Compound & Case & Theory & Remark & Recoil ejection threshold for Hf leaving as HfF$_{2}$O [eV] \\
\hline
hydroxylated monoclinic HfO2(001), with 7.6 bridging OH per nm², then modified (OH replaced by F: 5.7 per nm²) & recoil ejection of HfF from the surface, HfF (bridging ligands included) kicked normal to and out of the surface, 4 Hf-O, 1 Hf-F and 1 F-Hf bonds to the surface, Hf lying 1.16 Å below the top atom, 1.06 nm² lateral cell, 0 K & r2SCAN molecular dynamics & not checked against measurements; may be off, as the trajectory didn't conserve energy well; it passes close to another atom; the threshold for a recoil of one of its atoms alone could be quite different & 16.0 \\